{"compound": "CaFePtSi2", "space_group": "No. 119", "method": "r2SCAN", "formation energy [eV per atom]": -0.7}